First-principles data

Mg2S3TeZn2 in Cm, No. 8 by HSE -> mean atomic volume 23.5 A^3/atom
Cd4F6O in P4_2/nmc, No. 137, sulfur atom occupying a fluorine lattice site (site 1 of 2), 1 out of 24 by GGA-PBEsol -> calculated occupied-unoccupied gap 0.097 eV
Mg3Sc12Zr in P4/mmm, No. 123, cadmium atom occupying a scandium lattice site (site 2 of 5), 1 out of 24 by HSE -> DOS within ~0.4 eV of EF 1.050 states/eV per atom
Rb2Cu2ZrS4 in C2/m, (010) surface, 3.8 Å film by HSE -> calculated band gap 3.05 eV
NiRuSi3W in R3m, No. 160 by HSE -> calculated minimum direct band gap 0.729 eV
C3SiV6 in P2_1/m, No. 11, indium atom occupying a silicon lattice site, 1 out of 4 by r²SCAN -> unit cell dimension a 8.690 Å, b 2.893 Å, unit-cell edge length c 9.138 Å, ⟨dNN⟩ (dopant site, 8-fold coordination) 2.749 Å, per-atom volume change ΔV/V0 3.533 %
NTi3(10-10) in R-3c, No. 167, film thickness 7.3 Å by GGA-PBEsol -> surface formation energy 2.58 J m⁻²
Fe5Hf4Zr(110) in P4/mmm, No. 123, film thickness 8.8 Å by r²SCAN (remark: doubtful) -> WF 4.34 eV
SnGe6S3Te4 in Cm, neutral Ge vacancy (3-fold site), 28-atom cell, from the pure elements by GGA-PBEsol -> formation enthalpy 0.50 eV
FeO6Sr2Ta, (010)-cut slab, approx. thickness 11 Å, Se instead of the outermost O by HISS (remark: doubtful: the result may owe much to the strain of another method's geometry) -> highest spin moment of any atom 4.226 Bohr magnetons
Mo3Te4 in R-3, No. 148, gold atom occupying a molybdenum lattice site, 1 out of 12 by vdW-DF3-opt2 -> calculated occupied-unoccupied gap 0.000 eV
Au2Cu3Pt2(100) in P-1, No. 2, film thickness 8.1 Å by HSE -> calculated band gap 0.00 eV
Zr2CoGa3 in P63/mmc, (10-10) surface, 4.5 Å film by r²SCAN (remark: doubtful) -> spin polarization near the Fermi level 6.26 %
MnPt2Zn8 in Immm, (001) surface, 10.5 Å film by GGA-PBEsol (remark: not the ground state) -> DOS within ~0.2 eV of EF 0.449 states/eV per atom, highest spin moment of any atom 2.929 Bohr magnetons
kesterite-type copper zinc tin sulfide by mBEEF -> calculated maximum gap around the Fermi energy 0.525 eV, calculated occupied-unoccupied gap 0.525 eV
CsH4AlO2F4 in C2/c, neutral H interstitial, 24-atom cell by r2SCAN+D3(BJ)-ATM -> net spin magnetization integrated over the cell 1 Bohr magnetons, highest spin moment of any atom 0.729 Bohr magnetons
Cd5Se3Te4Zn2 in R3m, No. 160, neutral cadmium vacancy (site 1 of 5), supercell size: 42 atoms, reference: pure elements by N12 (remark: doubtful: it includes the strain energy of another functional's geometry) -> formation enthalpy 3.15 eV
V6TeSe in Pm-3 by HSE -> mean atomic volume 13.5 A^3/atom
CrB-type nickel monoboride, tin atom occupying a nickel lattice site, 1 out of 12 by MACE-MPA-0 (machine-learned potential) -> energy of substitution 4.25 eV
Ag5Cu4 in P-3m1 by r2SCAN+D3(BJ) -> DOS within ~0.4 eV of EF 0.274 states/eV per atom
NiTeS, sheet by r2SCAN+rVV10 (remark: doubtful) -> WF 4.51 eV
Au4Ga3Sn3 in P3m1, No. 156 by HSE -> DOS within ~0.4 eV of EF 0.298 states/eV per atom
CrN2Nb2Ru(110) in P4mm, No. 99, film thickness 8.5 Å by GGA-PBEsol -> WF 3.83 eV
Ti5Mn4Fe in P4/mmm, (101) surface, 11.5 Å film by r²SCAN (remark: doubtful) -> mean nearest-neighbor separation 2.580 Å, extent of the slab's atomic coordinates along the surface normal 11.76 Å, shortest interatomic distance 2.482 Å